tetragonal VNiGa (I4mm, tetragonal), neutral vanadium-on-Ni antisite defect, 27-atom cell by DFT-LDA → density of states within about 0.4 eV of the Fermi energy 0.867 states/eV per atom, spin polarization P close to the Fermi level -1.55 %, total spin moment per cell 0.901 Bohr magnetons, largest local magnetic moment (spin contribution) 0.539 Bohr magnetons
rhombohedral Sc$_5$Ti$_3$N$_8$ (R$\bar{3}$m, rhombohedral), neutral vacancy on the N sublattice (VN) (next to 3 Sc and 3 Ti), 32-atom cell by DFT (PBEsol) → density of states within about 0.4 eV of the Fermi energy 0.276 states/eV per atom
tetragonal TaMoN (P4/nmm, tetragonal), B atom occupying a N lattice site (BN), 1 in 8 by HSE06 hybrid DFT → density of states within about 0.4 eV of the Fermi energy 0.207 states/eV per atom
Hf4Bi2SbP (P-3m1), Ag substituting for Sb, 1 in 4 by DFT-LDA → density of states within about 0.4 eV of the Fermi energy 0.449 states/eV per atom
Ca2RhPt3 (R-3m), neutral C interstitial, 24-atom cell by HSE06 hybrid DFT → density of states within about 0.4 eV of the Fermi energy 0.432 states/eV per atom
CaCuO2 (P4/mmm), Mg substituting for Cu, 12.5% Mg by PBEsol+D3(BJ) → density of states within about 0.4 eV of the Fermi energy 0.165 states/eV per atom
cubic manganese aluminum (MnAl) (Pm$\bar{3}$m, cubic), Pt atom occupying a Mn lattice site (PtMn), 25% Pt by r2SCAN meta-GGA → density of states within about 0.4 eV of the Fermi energy 0.428 states/eV per atom, spin polarization P close to the Fermi level -29.54 %, total spin moment per cell 9.677 Bohr magnetons, largest local magnetic moment (spin contribution) 3.429 Bohr magnetons
rhombohedral TiMoC (R3m, rhombohedral), S atom occupying a C lattice site (SC) (site 2 of 2), 1 in 8 by MS-PBEl → density of states within about 0.4 eV of the Fermi energy 0.688 states/eV per atom
tetragonal NbZn$_2$Al (P4/mmm, tetragonal), neutral Al-on-Zn antisite defect (AlZn), 32-atom cell by DFT (PBEsol) → density of states within about 0.4 eV of the Fermi energy 0.243 states/eV per atom
hexagonal Sc$_4$SnBiN$_2$ (P$\bar{6}$m2, hexagonal), neutral Bi-on-Sn antisite defect (BiSn), 32-atom cell by DFT (PBEsol) → density of states within about 0.4 eV of the Fermi energy 0.448 states/eV per atom
hexagonal RbAmCO$_5$ (P6$_3$/mmc, hexagonal), W atom occupying an Am lattice site (WAm), 1 in 6 by rMS-RPBEl (remark: doubtful) → density of states within about 0.4 eV of the Fermi energy 0.377 states/eV per atom, spin polarization P close to the Fermi level 99.96 %
triclinic Pt$_5$Cu$_4$ (P1, triclinic) by WC → density of states within about 0.4 eV of the Fermi energy 0.819 states/eV per atom
NbMoN2 (P-6m2) by v2-sregTM → density of states within about 0.4 eV of the Fermi energy 0.446 states/eV per atom
tetragonal SrRuIrGa$_2$ (I$\bar{4}$m2, tetragonal) by DFT (PBEsol) (remark: doubtful: the average over energy may be far from the value at the Fermi level itself, and can even change the other way) → density of states within about 0.4 eV of the Fermi energy 0.727 states/eV per atom
tetragonal Ba$_2$Ag$_4$SbAs$_3$ (P$\bar{4}$m2, tetragonal) by HSE06 hybrid DFT → density of states within about 0.4 eV of the Fermi energy 0.251 states/eV per atom
hexagonal BaPt$_4$Al$_6$ (P$\bar{6}$m2, hexagonal), neutral Al interstitial (Al$_{i}$), 33-atom cell by vdW-DF → density of states within about 0.4 eV of the Fermi energy 0.329 states/eV per atom